baddeleyite-type hafnia, Ba_Hf-Sn_Hf, lowest formation energy configuration for each q by DFT (r2SCAN) (remark: not checked against measurements) → (−1/−2) charge transition level above the VBM 1.11 eV, pressure coefficient of the (-1/-2) charge transition level with respect to the valence band edge 14 meV/GPa, d(EC − ET)/dp, -1/-2 level -9 meV/GPa
4H-silicon carbide, C_Si-Cl_C, hk pair with h on the C sublattice and k on the Si sublattice, net magnetic moment 0 μB when the charge is +1 and 1 μB when it is 0 by DFT (r2SCAN) (remark: depends on the cell's size; this method missed its lab check) → (+1/0) charge transition level above the VBM 2.16 eV, donor ionization energy (+1/0) 0.44 eV